DFT results

Within r²SCAN, a pair made of Zr at the Si position and an O monovacancy (ZrSi–VO) in quartz (silica) in P3221 (spin magnetic moments of 0 and 1 μB in charge states +2 and +1, respectively, metastable in charge state +1) (remark: it has rearranged away from the named sites; one charge is never the lowest (negative U); an unsure charge correction; one vibration describes it poorly; such values missed their lab check) is found to have a Huang–Rhys factor for lattice relaxation after the charge-state change +1 → +2, evaluated in charge state +2 of 39, an effective vibrational quantum ħΩ at charge +2 along the generalized coordinate Q between charge states +2 and +1 of 25 meV, a Huang–Rhys factor for lattice relaxation after the charge-state change +2 → +1, evaluated in charge state +1 of 64, an effective vibrational quantum ħΩ at charge +1 along the generalized coordinate Q between charge states +2 and +1 of 24 meV and a FWHM at 0 K of the luminescence from hole capture by a centre of charge +1 of 0.48 eV.